Calculated properties

- WCo2Ni [I4/mmm], (100) surface, 3.6 Å film: r²SCAN+rVV10 work function 5.0 eV
- ordered Hf0.5Ti0.5C, (100)-oriented film, approx. thickness: 10 Å, orientation: {110} (parent cubic basis), substitution: Mo for outermost Ti: HSE06 hybrid DFT work function 4.0 eV
- tantalum tungsten selenide Ta3WSe8, neutral tantalum monovacancy (V_Ta) (site 1 of 3) in a sheet, periodic cell with 36 atoms: r2SCAN meta-GGA work function 5.5 eV
- Ta-Rh-Pt compound Ta5RhPt4 [#123], (1 0 1) surface, d_slab = 11.1 Å: r2SCAN meta-GGA work function 4.6 eV
- titanium tantalum aluminum carbide Ti3TaAl2C2 [#156], (11-20) surface, d_slab = 7.6 Å: HSE06 hybrid DFT work function 3.2 eV
- Ta-W compound Ta5W4 [#139], (1 1 0) surface, d_slab = 13.7 Å: HSE06 hybrid DFT work function 5.0 eV
- La-Rh-Sn compound La6RhSn2 [#189], (10-10) surface, d_slab = 14.7 Å: HSE06 hybrid DFT work function 2.4 eV
- anti-rutile dititanium nitride(0 0 1) surface, d_slab = 6.0 Å: DFT (PBEsol) work function 3.2 eV